Compound, Symmetry, Theory, Remark, Result, measured
BaSrGeAs2, P21, r²SCAN, -, strong optical absorption onset E_onset at 10 μm⁻¹ 1.400 eV; R(589 nm) 36.92 %; n at 589 nm 3.620; k at 589 nm 1.270; n at 193 nm 1.420; k at 193 nm 1.954, -
scandium orthoniobate, I41/a, HSE06, -, strong optical absorption onset E_onset at 10 μm⁻¹ 5.358 eV; R(589 nm) 14.79 %; n at 589 nm 2.250; k at 589 nm 0.000; n at 193 nm 2.822; k at 193 nm 0.990, -
Li2AgVS3Se, Cm, r²SCAN, -, strong optical absorption onset E_onset at 10 μm⁻¹ 2.029 eV; R(589 nm) 23.11 %; n at 589 nm 2.702; k at 589 nm 0.592; n at 193 nm 1.651; k at 193 nm 0.487, -
ordered Sn0.4Ge0.6S0.2Te0.8, Cm, HSE06, -, strong optical absorption onset E_onset at 10 μm⁻¹ 0.998 eV; R(589 nm) 73.13 %; n at 589 nm 5.288; k at 589 nm 6.259; n at 193 nm 1.224; k at 193 nm 2.311, -
LiCuRuBr6, R3, r²SCAN+rVV10, -, strong optical absorption onset E_onset at 10 μm⁻¹ 0.312 eV; R(589 nm) 18.09 %; n at 589 nm 2.418; k at 589 nm 0.355; n at 193 nm 1.887; k at 193 nm 0.523, -
sodium sulfhydrate, Pmc21, HSE06, -, strong optical absorption onset E_onset at 10 μm⁻¹ 5.643 eV; R(589 nm) 6.546 %; n at 589 nm 1.688; k at 589 nm 0.000; n at 193 nm 2.306; k at 193 nm 0.311, -
Cs3KH4S2Se2, P1, PBE0, -, strong optical absorption onset E_onset at 10 μm⁻¹ 5.336 eV; R(589 nm) 6.650 %; n at 589 nm 1.695; k at 589 nm 0.000; n at 193 nm 1.986; k at 193 nm 0.520, -
NbO2I, Pnma, r²SCAN+D3(BJ), -, strong optical absorption onset E_onset at 10 μm⁻¹ 2.522 eV; R(589 nm) 22.50 %; n at 589 nm 2.774; k at 589 nm 0.273; n at 193 nm 1.891; k at 193 nm 1.466, -
SrTaNO2, Ima2, HSE06, -, strong optical absorption onset E_onset at 10 μm⁻¹ 3.087 eV; R(589 nm) 19.77 %; n at 589 nm 2.555; k at 589 nm 0.315; n at 193 nm 2.303; k at 193 nm 0.896, -
ordered Mg0.8Zn0.2S0.2Se0.8, P1, r²SCAN, -, strong optical absorption onset E_onset at 10 μm⁻¹ 4.339 eV; R(589 nm) 15.15 %; n at 589 nm 2.275; k at 589 nm 0.000; n at 193 nm 2.235; k at 193 nm 1.845, -
zirconium tungstate, C2/m, evGW0@r²SCAN, -, strong optical absorption onset E_onset at 10 μm⁻¹ 5.592 eV; R(589 nm) 10.43 %; n at 589 nm 1.954; k at 589 nm 0.000; n at 193 nm 2.568; k at 193 nm 0.723, -
delafossite CuGaO2, R-3m, r²SCAN, -, strong optical absorption onset E_onset at 10 μm⁻¹ 2.912 eV; R(589 nm) 18.57 %; n at 589 nm 2.515; k at 589 nm 0.001; n at 193 nm 1.937; k at 193 nm 0.738, -
ordered PbSe0.5Te0.5, I41/amd, optB88-vdW, -, strong optical absorption onset E_onset at 10 μm⁻¹ 1.333 eV; R(589 nm) 68.61 %; n at 589 nm 6.000; k at 589 nm 5.239; n at 193 nm 1.294; k at 193 nm 1.214, -
ScInCrO6, Fmm2, DD-r²SCANH, -, strong optical absorption onset E_onset at 10 μm⁻¹ 4.057 eV; R(589 nm) 15.38 %; n at 589 nm 2.291; k at 589 nm 0.000; n at 193 nm 2.055; k at 193 nm 1.037, -
Ca9Te2SeC9, P-62m, HSE06, -, strong optical absorption onset E_onset at 10 μm⁻¹ 2.761 eV; R(589 nm) 20.31 %; n at 589 nm 2.641; k at 589 nm 0.000; n at 193 nm 2.315; k at 193 nm 1.307, -
AgZnGaS3, P1, GGA-PBEsol, doubtful: it relaxed to a cell whose proportions differ from the given one's by over 8%, strong optical absorption onset E_onset at 10 μm⁻¹ 2.653 eV; R(589 nm) 24.38 %; n at 589 nm 2.931; k at 589 nm 0.226; n at 193 nm 2.488; k at 193 nm 1.865, -
Al6N5P, R3, GGA-PBEsol, -, strong optical absorption onset E_onset at 10 μm⁻¹ 3.891 eV; R(589 nm) 19.42 %; n at 589 nm 2.576; k at 589 nm 0.000; n at 193 nm 2.979; k at 193 nm 1.730, -
ordered Mg0.4Cd0.6S0.2Se0.8, Cm, mBJ, -, strong optical absorption onset E_onset at 10 μm⁻¹ 3.696 eV; R(589 nm) 15.41 %; n at 589 nm 2.292; k at 589 nm 0.001; n at 193 nm 2.243; k at 193 nm 1.477, -
cotunnite HfO2, Pnma, r²SCANh, -, strong optical absorption onset E_onset at 10 μm⁻¹ 6.472 eV; R(589 nm) 14.58 %; n at 589 nm 2.236; k at 589 nm 0.000; n at 193 nm 2.912; k at 193 nm 0.136, HfO2 (phase not stated): refractive index 1.95 (infrared)
MgAg2SnSe4, C2, GGA-PBEsol, -, strong optical absorption onset E_onset at 10 μm⁻¹ 1.397 eV; R(589 nm) 22.44 %; n at 589 nm 2.407; k at 589 nm 0.898; n at 193 nm 1.912; k at 193 nm 1.869, -
Ba4SnS5, I4/m, LDA, -, strong optical absorption onset E_onset at 10 μm⁻¹ 1.700 eV; n at 589 nm 2.639; n at 193 nm 1.927; k at 193 nm 1.637, -
ordered ZnS0.75Se0.25, Cm, GGA-PBEsol, -, strong optical absorption onset E_onset at 10 μm⁻¹ 3.275 eV; R(589 nm) 23.07 %; n at 589 nm 2.840; k at 589 nm 0.145; n at 193 nm 2.017; k at 193 nm 2.363, -
K2Li2TiSe4, C222, r²SCANh, -, strong optical absorption onset E_onset at 10 μm⁻¹ 3.392 eV; R(589 nm) 14.71 %; n at 589 nm 2.244; k at 589 nm 0.000; n at 193 nm 1.915; k at 193 nm 1.008, -
Ga2Al3P5, Cm, HSE06, -, strong optical absorption onset E_onset at 10 μm⁻¹ 3.839 eV; R(589 nm) 24.99 %; n at 589 nm 2.999; k at 589 nm 0.000; n at 193 nm 2.272; k at 193 nm 3.082, -